Computed values

crystal & system & functional & remark & result \\
\hline
Y2Si2O7 with an amorphous structure & reaction Si-O + NH3 → Si-NH2 + H-O of one molecule with one Si-O bond, one site chosen for a low-lying TS, bond length 1.61 Å, attacked Si neighbors: 4 O, leaving O neighbors: 1 Si + 2 Y, angles to the bond: 120°, 130° & r2SCAN+rVV10 & a learned potential made the glass; other bonds change too & ZPE correction to the energy of the unreacted molecule next to the bond (relative to the free gas and bare glass) 0.14 eV \\
InGaZnO4 with an amorphous structure & reaction Zn-O + H2S → Zn-SH + H-O of one molecule with one Zn-O bond, one 1.92 Å bond picked as representative, attacked Zn with 4 O and leaving O with 1 Ga + 1 Zn + 1 In at 110°/113° to the bond & r2SCAN+rVV10 & a learned potential made the glass; other bonds change too & ZPE correction to the energy of the unreacted molecule next to the bond (relative to the free gas and bare glass) 0.16 eV; zero-point vibrational energy (ZPVE) correction to the saddle-point energy relative to the free molecule and the gas-free glass 0.08 eV; ZPE correction to ΔE_rxn (relative to the separated gas molecule and glass) 0.19 eV \\